Relaxed structures from a DFT study of the gas-phase silylation SnCl2 + SiH2Cl2 → Sn(SiHCl2)Cl + HCl

They can include metastable forms and fragments. Learned potentials proposed many of the starting structures.

A free molecule (3 Cl, 1 H, 1 Si and 1 Sn atoms, singlet), relaxed in ωB97X-D3(BJ):
6
pbc="F F F"
Sn -0.341 -2.016 -0.075
Cl -0.648 -1.654 2.241
Cl -1.641 0.861 -0.678
Si 0.381 0.452 -0.313
H 0.801 1.331 0.8
Cl 1.447 1.026 -1.975

The reactants' complex (4 Cl, 2 H, 1 Si and 1 Sn atoms, singlet), relaxed in ωB97X-D3(BJ):
8
pbc="F F F"
Sn 0.695 -2.103 -1.579
Cl 0.631 0.153 -2.349
Cl 2.372 -1.775 0.051
Cl -1.32 1.472 2.479
Si -0.632 0.856 0.662
H 0.833 0.828 0.678
H -1.267 1.671 -0.38
Cl -1.313 -1.103 0.439
